compound & symmetry & system & functional & DMFT plasma frequency from the optical conductivity below 0.5 eV [eV] \\
\hline
Heusler MnCo$_{2}$Sb & Fm$\bar{3}$m & - & r2SCAN+DMFT at 600 K with no U on the anions and a fixed double counting, paramagnetic, from the conductivity under 0.5 eV & 3.39 \\
NiSrN & P4$_{2}$/mmc & double counting: following, bands: r2scan, kelvin: 600, wavelength: 5000 & r2SCAN+DMFT at 600 K with no U on the anions, paramagnetic, from the conductivity under 0.5 eV & 3.54 \\